Calculated properties

When barium calcium selenide (Ba2CaSe3) in P-3m1 is calculated with HSE06, the heat of formation is -2.24 eV atom⁻¹.

We ran BEEF-vdW on CdSiBr6 in R-3 and found that its heat of formation is -0.74 eV atom⁻¹.

We ran MACE-MPA-0 (machine-learned potential) on the Ti-Co compound TiCo5 in Cm and found that its heat of formation is -0.05 eV atom⁻¹.

We ran HSE06 on the Pt-Pd-Al compound PtPd2Al in Fmmm (remark: doubtful: it includes the strain energy of another functional's geometry) and found that its heat of formation is -0.82 eV atom⁻¹.

We ran PET-OMAD-S (machine-learned potential) on the Mg-Rh-Zn compound Mg5RhZn in P4/mmm and found that its heat of formation is -0.15 eV atom⁻¹.

We ran LDA on CaScAl4 in Pmma (remark: doubtful: it includes the strain energy of another functional's geometry) and found that its heat of formation is -0.42 eV atom⁻¹.

We ran SevenNet-l3i5 (machine-learned potential) on scandium gallium oxide (ScGaO3) in R-3c and found that its heat of formation is -2.51 eV atom⁻¹.

We ran r²SCAN on Zr4C2NO in R-3m and found that its heat of formation is -1.80 eV atom⁻¹.

When Si2H7N3O2 in P-1 is calculated with r2SCAN+D3(BJ), the heat of formation is -0.21 eV atom⁻¹.

When the Ta-Pt compound TaPt7 in I4/mmm is calculated with PBEsol, the heat of formation is -0.41 eV atom⁻¹.

We ran r²SCAN on Sc2HfNiCu2Al3 in Ima2 and found that its heat of formation is -0.55 eV atom⁻¹.

When ordered W0.25Mo0.75 in P21/m is calculated with PET-OMat-S (machine-learned potential), the heat of formation is 0.35 eV atom⁻¹.

When cobalt platinum palladium silicide (Co2PtPdSi2) in P-4m2 is calculated with PBEsol, the heat of formation is -0.50 eV atom⁻¹.

When hafnium zirconium tin telluride (HfZrSnTe6) in P3m1 is calculated with TPSS (remark: doubtful: it includes the strain energy of another functional's geometry), the heat of formation is -0.62 eV atom⁻¹.

We ran MS-B86bl on the Dy-Pt-Pb compound DyPtPb in F-43m (remark: not the ground state) and found that its heat of formation is -0.73 eV atom⁻¹.

We ran HSE06 on Hf4SnSe6Te4 in P3m1 (remark: doubtful: it includes the strain energy of another functional's geometry) and found that its heat of formation is -1.10 eV atom⁻¹.